Computed values

r2SCAN+rVV10 predicts that the (0001) facet of Pb$_{6}$InTe$_{8}$ in R$\bar{3}$ has a vacuum work function of 5.24 eV. r²SCAN gives the (011) facet of Hf$_{3}$ZnN in Cmcm a vacuum work function of 3.72 eV. r²SCAN gives the (001) surface of Pd5SnTe2 in I4/mmm a vacuum work function of 4.51 eV. r2SCAN+rVV10 predicts that the (310) facet of Tb$_{5}$HgSe$_{4}$ in I4/m has a vacuum work function of 3.09 eV. r²SCAN predicts that the (130) facet of Ca$_{3}$Bi$_{2}$O in Cmcm has a vacuum work function of 3.78 eV. r²SCAN predicts that the (111) facet of Sc$_{2}$OsPt in Fm$\bar{3}$m has a vacuum work function of 3.70 eV. r²SCAN predicts that the (112) surface of D022 VNi3 in I4/mmm (no spin) has a vacuum work function of 5.06 eV. r2SCAN+rVV10 predicts that the (111) facet of L12 ZrAl$_{3}$ has a vacuum work function of 4.45 eV. Experiment gives ZrAl3 (phase not stated) a work function of 3.31 eV (1400 K, approximate). r²SCAN gives the (210) facet of Nb$_{3}$B$_{2}$ in P4/mbm a vacuum work function of 4.39 eV. Experimentally, Nb3B2 (P4/mbm) has a work function of 3.37 eV (298 K). r2SCAN+rVV10 gives the (203) facet of Sc$_{3}$InS in Pnma a vacuum work function of 3.48 eV. r²SCAN predicts that the (211) surface of Ta2PtBe2 in P4/mbm has a vacuum work function of 4.51 eV. r²SCAN predicts that the (211) surface of Pr2CdSi2 in P4/mbm has a vacuum work function of 3.45 eV. r²SCAN gives the (312) facet of CoSn$_{2}$ in I4/mcm a vacuum work function of 4.38 eV. r²SCAN predicts that the (100) facet of Ta$_{3}$In in Pm$\bar{3}$n has a vacuum work function of 4.06 eV. r²SCAN predicts that the (010) surface of YNiGa2 in Cmcm (no spin) has a vacuum work function of 2.85 eV. r²SCAN predicts that the (101) facet of PrIrSn$_{2}$ in Immm has a vacuum work function of 3.50 eV.